Calculated properties

Calculations on TlAgZrTeSeS [P21/m] with r²SCAN+rVV10 yield a color coordinate L* of 70, a CIELAB a* (+ red, − green) of -3, a b* of 3 and a chroma in the CIE L*a*b* colour space of 5.
Calculations on Zr2V4Si3C3 [C2/c, monoclinic] with r2SCAN yield an absorption cross section per unit volume of a small sphere in water from 400 to 700 nm of 14 μm²/μm³ and an absorption cross section per unit volume of a small sphere in water from 700 to 1350 nm of 5.0 μm²/μm³.
Calculations on LaPtGe [P-6m2, hexagonal] with r2SCAN yield an electronic density of states N(EF) with SO coupling of 0.67 per eV per atom.
Calculations on BaMgGa2Al2 [P-3m1, trigonal] with r2SCAN yield a mean Bader basin volume V_Bader of Ba of 29.4 Å³, a mean Bader basin volume V_Bader of Mg of 6.9 Å³, a mean Bader basin volume V_Bader of Ga of 31.5 Å³ and a mean Bader basin volume V_Bader of Al of 19.9 Å³.
With r2SCAN, we obtain for Ca3Al2Si4 [C2/m, monoclinic] a color coordinate L* of 76, a CIELAB a* (+ red, − green) of 0.00, a b* of 0.00 and a chroma in the CIE L*a*b* colour space of 0.00.
With r2SCAN, we obtain for LuNi4As2 [P42/mnm, tetragonal] an avg. Bader charge (Lu) of 1.70 e, an avg. Bader charge (Ni) of -0.06 e and an avg. Bader charge (As) of -0.73 e.
With r2SCAN, we obtain for Hf2Nb4C3S3 [C2/c] a formation enthalpy of -1.14 eV atom⁻¹.
With r2SCAN, we obtain for BaSc2F8 [C2, monoclinic] a shortest Sc–F distance of 1.95 Å and a shortest Ba–F distance of 2.66 Å.
Calculations on Mn(C4H4N2)2(SeCN)2 [C2/m, monoclinic] with r²SCAN+rVV10 shifted to the HSE06 gap yield a n∞ of 1.87, a high-frequency dielectric constant ε∞ of 3.50, a refractive index at 589 nm of 1.95, a long-wavelength refractive-index anisotropy of 0.510, a birefringence Δn at 589 nm of 0.614 and a photon energy hν at the 1 per micron onset of direct absorption of 2.52 eV.
Calculations on Pd3CuTe [P21/m] with r2SCAN yield a color coordinate L* of 78, a CIELAB a* (+ red, − green) of 1, a b* of 4 and a chroma in the CIE L*a*b* colour space of 4.
Calculations on FePd2Au2 [I4/mmm, tetragonal] with r²SCAN with spin–orbit coupling yield a magnetocrystalline anisotropy energy per unit volume of -1.36 MJ/m³ and a magnetocrystalline anisotropy energy of -0.66 meV per magnetic atom.
Calculations on La2NiRh [Amm2, orthorhombic] with r2SCAN yield a bulk modulus B0 of 69 GPa.
Calculations on Mn4FeGa [C2/m, monoclinic] with r2SCAN yield a N(EF) of 0.40 per eV per atom.
With HSE06, we obtain for PdNpCl6 [C2/m, monoclinic] a theoretical smallest valence-to-conduction band separation at the same k-point of 2.57 eV.
Calculations on Zn3AsICl2 [Pm, monoclinic] with HSE06 yield a theoretical smallest valence-to-conduction band separation at the same k-point of 2.28 eV, a theoretical electronic band gap Eg with SOC included of 2.26 eV and a theoretical Eg^dir (with SOC) of 2.26 eV.
With r²SCAN+rVV10, we obtain for Ba4Sb4Se11 [Pnnm, orthorhombic] an energy separation between the two highest valence bands of 0.00 eV.
Calculations on Ba2La(CO3)3F [P21/m, monoclinic] with r2SCAN yield a bulk modulus B0 of 71 GPa.
With r2SCAN, we obtain for ZrNb2Ru3 [P4/mmm, tetragonal] an absorption cross section per unit volume of a small sphere in water from 400 to 700 nm of 7.4 μm²/μm³ and an absorption cross section per unit volume of a small sphere in water from 700 to 1350 nm of 5.5 μm²/μm³.
Calculations on SrCa2Ag [Cmcm, orthorhombic] with r2SCAN (remark: metallic, and in good metals electrons carry most of the heat) yield a bulk-to-shear modulus ratio of 3.10, a longitudinal speed of sound of 3.12 km/s, a transverse sound velocity of 1.48 km/s, an average elastic wave velocity vm of 1.67 km/s, a Debye temperature (ΘD) of 149 K and a minimum lattice thermal conductivity of 0.31 W/m-K.
With r2SCAN, we obtain for LaMnNiP2 [I-4m2] an absorption cross section per unit volume of a small sphere in water from 400 to 700 nm of 18 μm²/μm³ and an absorption cross section per unit volume of a small sphere in water from 700 to 1350 nm of 6.7 μm²/μm³.
Calculations on anti-Ruddlesden–Popper Ba4As2O [I4/mmm] with r²SCAN+rVV10 yield an O quadrupolar coupling magnitude of 3.28 MHz and a highest O NQR frequency of 0.983 MHz.
With r2SCAN, we obtain for La2Fe2Si2N [C2/m] an avg. Bader charge (La) of 1.54 e, an avg. Bader charge (Fe) of 0.12 e, an avg. Bader charge (Si) of -0.89 e and an avg. Bader charge (N) of -1.54 e.
Calculations on MnNi2Pt [I-4m2, tetragonal] with r2SCAN yield an electron occupation of the 3d subshell per manganese atom of 5.6, a Mn 3d-band center vs. EF (occupied states) of -2.96 eV, an electron occupation of the 3d subshell per nickel atom of 8.8, a Ni 3d-band center vs. EF (occupied states) of -1.85 eV, an electron occupation of the 5d subshell per platinum atom of 9.0 and a Pt 5d-band center vs. EF (occupied states) of -3.95 eV.
With r2SCAN, we obtain for LaAgAl2 [Cmcm, orthorhombic] a color coordinate L* of 77, a CIELAB a* (+ red, − green) of -1, a b* of 2 and a chroma in the CIE L*a*b* colour space of 2.